Computed values

[DFT-r2SCAN] A15 Ta3Sn(310) surface: surface energy per unit area = 2.22 J/m^2